First-principles data

1. the reaction tmeda* → CH3N(CH2)CH2CH2N(CH3)CH3* + H* on Si-terminated CoSi2(111), tmeda: tetramethylethylenediamine: rev-vdW-DF2 (remark: this method missed its lab check) activation barrier from the adsorbed reactant 1.17 eV, energy of the transition state relative to the gas-phase reactant -0.48 eV
2. reaction Ta((CH3)3CN)(N(CH3)2)(NH2)* → Ta((CH3)3CN)(N(CH3)2)(NH)* + H* on N-terminated ε-TaN(10-11): optB88-vdW//rev-vdW-DF2 (remark: the same calculation in rev-vdW-DF2 missed its lab check) activation barrier from the adsorbed reactant 0.93 eV
3. H abstraction from NH$_3$* forming NH$_2$* and H* on Ir(111) functionalized with 1.9 acac per nm², 1.61 nm² cell, acac: acetylacetonate: r2SCAN+rVV10//rev-vdW-DF2 (remark: the same calculation in rev-vdW-DF2 missed its lab check on clean surfaces' barriers) activation barrier from the adsorbed reactant 1.44 eV, reverse activation barrier from the separately adsorbed products 0.83 eV
4. elementary step N$_2$H$_4$* + * → NH$_2$NH* + H* on Mo(110): optB88-vdW//rev-vdW-DF2 (remark: the same calculation in rev-vdW-DF2 missed its lab check) activation barrier from the adsorbed reactant 0.63 eV, energy of the transition state relative to the gas-phase reactant -1.09 eV
5. the reaction Co(CH3C(O)CHC(CH2)O)* → Co* + CH3C(O)CHC(CH2)O* on Co(0001): rev-vdW-DF2 (remark: this method missed its lab check) activation barrier from the adsorbed reactant 0.68 eV
6. elementary step C$_2$H$_5$* + * → CH$_3$* + CH$_2$* on tetragonal WSi$_2$(112) with Si termination: r2SCAN+rVV10//rev-vdW-DF2 (remark: the same calculation in rev-vdW-DF2 missed its lab check) activation barrier from the adsorbed reactant 2.55 eV
7. reaction Al(C2H5)* → Al* + C2H5* on Al-terminated θ-CuAl2(001): r2SCAN+rVV10//rev-vdW-DF2 (remark: the same calculation in rev-vdW-DF2 missed its lab check) activation barrier from the adsorbed reactant 0.43 eV
8. CH$_3$CH$_2$CH$_3$* ⟶ CH$_3$CH$_2$CH$_2$* + H* at the Ni-terminated (100) facet of δ-phase Ni$_2$Si (lattice constants b < a < c): RPBE//rev-vdW-DF2 (remark: the reactant is unbound in this method, so this means little) activation barrier from the adsorbed reactant 0.92 eV
9. MoOBr$_3$* → MoBr$_3$* + O* on the Mo/N-terminated β-Mo$_2$N(001) surface: r2SCAN+rVV10//rev-vdW-DF2 (remark: the same calculation in rev-vdW-DF2 missed its lab check; a much lower path may exist; a reactant or product has no intact minimum) activation barrier from the adsorbed reactant 1.37 eV
10. breakdown of CH$_3$C(C)CH already adsorbed on Al/Ni-terminated NiAl(110) into CH$_3$CC* and CH*: r2SCAN+rVV10//rev-vdW-DF2 (remark: the same calculation in rev-vdW-DF2 missed its lab check) activation barrier from the adsorbed reactant 1.13 eV
11. the reaction CHNC* → CH* + CN* on Ni(111): optB88-vdW//rev-vdW-DF2 (remark: the same calculation in rev-vdW-DF2 missed its lab check) activation barrier from the adsorbed reactant 0.38 eV
12. reaction tmm* → CH2CCH2* + CH2* on Cu(111), tmm: trimethylenemethane: rev-vdW-DF2 (remark: this method missed its lab check; the saddle has no imaginary mode on a rigid slab) activation barrier from the adsorbed reactant 2.02 eV
13. the reaction CH3* → CH2* + H* on Ru(10-15): r2SCAN+rVV10//rev-vdW-DF2 (remark: the same calculation in rev-vdW-DF2 missed its lab check) activation barrier from the adsorbed reactant 0.57 eV
14. the reaction CHNH2* → CHNH* + H* on Rh(111): RPBE//rev-vdW-DF2 activation barrier from the adsorbed reactant 1.07 eV
15. CO* → C* + O* on N/Ti-terminated TiN(100): optB88-vdW//rev-vdW-DF2 (remark: the same calculation in rev-vdW-DF2 missed its lab check) activation barrier from the adsorbed reactant 1.62 eV, energy of the transition state relative to the gas-phase reactant 0.73 eV
16. CHNH* → HCN* + H* on Hf/N-terminated HfN(100): rev-vdW-DF2 (remark: this method missed its lab check; the program warned about an electronic state) activation barrier from the adsorbed reactant 1.40 eV
17. Ti(CH$_3$)$_2$Cl$_2$* → Ti(CH$_3$)Cl$_2$* + CH$_3$* reaction on aluminum-terminated γ-TiAl(110): r2SCAN+rVV10//rev-vdW-DF2 (remark: the same calculation in rev-vdW-DF2 missed its lab check; the energy of spin polarization is rev-vdW-DF2's; the slab's lower magnetic state isn't used) activation barrier from the adsorbed reactant 0.79 eV
18. reaction AlH(N(CH3)2)2* → Al(N(CH3)2)2* + H* on Al-terminated Al3Ti(110): rev-vdW-DF2 (remark: this method missed its lab check) activation barrier from the adsorbed reactant 0.46 eV, energy of the transition state relative to the gas-phase reactant -2.35 eV
19. H atom transfer from adsorbed Mo(OH)Cl$_4$ to the Si-terminated Mo$_3$Si(110) surface, leaving MoOCl$_4$*: r2SCAN+rVV10//rev-vdW-DF2 (remark: the same calculation in rev-vdW-DF2 missed its lab check) activation barrier from the adsorbed reactant 1.26 eV
20. dissociation of adsorbed SiCl$_2$I$_2$ into adsorbed SiClI$_2$ and adsorbed Cl on the Si-terminated (021) surface of C49-TiSi$_2$ (indexed with a < c < b): RPBE//rev-vdW-DF2 (remark: a lower path, on which other bonds change too, may exist; the reactant is unbound in this method, so this means little) activation barrier from the adsorbed reactant 0.66 eV
21. elementary step SiCl$_3$I* → SiCl$_2$I* + Cl* on the Si-terminated (011) surface of IrSi (axes b < a < c): RPBE//rev-vdW-DF2 (remark: further bonds break past the saddle; the reactant is unbound in this method, so this means little) activation barrier from the adsorbed reactant 0.94 eV
22. the reaction CH3CCHCCH2* → CH2CCHCCH2* + H* on Al/Rh-terminated RhAl(110): optB88-vdW//rev-vdW-DF2 (remark: the same calculation in rev-vdW-DF2 missed its lab check) activation barrier from the adsorbed reactant 0.47 eV
23. cyclo[CCCCHCH]* → CCHCHCC* on Al-terminated RuAl(100): rev-vdW-DF2 (remark: this method missed its lab check) activation barrier from the adsorbed reactant 1.53 eV
24. the reaction MoF* → Mo* + F* on Si-terminated tetragonal MoSi2(112): optB88-vdW//rev-vdW-DF2 (remark: the same calculation in rev-vdW-DF2 missed its lab check) activation barrier from the adsorbed reactant 0.65 eV